DFT results

Q: What does r2SCAN meta-GGA give for a neutral Ga antisite on the Cr site in rhombohedral C1 Cr2 Ga1 (R-3m, No. 166) (relative to the pure elements, supercell of 28 atoms) (remark: doubtful: it includes the strain energy of another functional's geometry)?
A: The E_f is 1.01 eV.

Q: What does r2SCAN meta-GGA give for rutile GeO2?
A: The unit-cell parameter a is 4.414 angstrom, the c-axis lattice parameter is 2.878 angstrom, the density is 6.197 g/cm³, the mean distance to the closest neighbouring atom is 1.881 angstrom and the mean nearest-neighbour (NN) distance of germanium for a coordination number of 6 is 1.891 angstrom.
In experiments on GeO2 (P42/mnm), a = 4.4, c = 2.87 Å (C4 (rutile) type) and the density is 6.28 g/cm³ (rutile, 298 K).

Q: What does HSE06 hybrid DFT give for monoclinic Lu4 Na4 S3 Se5 (Cm, No. 8)?
A: The density is 5.598 g/cm³, the mean distance to the closest neighbouring atom is 2.800 angstrom, the unit-cell parameter a is 13.86 angstrom, the lattice parameter b is 8.005 angstrom, the c-axis lattice parameter is 8.271 angstrom and the lattice parameter β (conventional cell) is 124.0 deg.

Task: estimate the r2SCAN meta-GGA result for a 2D sheet of Mo2 Nb1 Se6.
Answer: CBM depth below vacuum 5.38 eV

Q: What does HSE06 hybrid DFT give for the tetragonal Fe4 Hf5 Nb1(110) surface (P4/mmm, No. 123) (t_film = 6.6 Å)?
A: The total magnetic moment per atom is 0.44 μB/atom.

Q: What does DFT (PBEsol) give for the neutral C interstitial in tetragonal Co8 Ni1 (I4/mmm, No. 139) (27 atoms/cell)?
A: The maximum atomic displacement in the host lattice is 0.102 angstrom.

Task: estimate the r2SCAN meta-GGA result for substitutional Ga on the Hg site in monoclinic Hg1 Te3 Zn2 (C2, No. 5) (1/4 substitution).
Answer: unit-cell parameter a 7.729 angstrom, lattice parameter b 4.281 angstrom, c-axis lattice parameter 10.10 angstrom, average nearest-neighbor distance at the 2-coordinate dopant site 2.772 angstrom and lattice volume change on a per-atom basis -1.040 %

Task: estimate the HSE06 hybrid DFT result for the monoclinic Al4 Co1 Cu5(010) surface (C2/m, No. 12) (t_film = 5.9 Å).
Answer: total magnetic moment per atom 0.19 μB/atom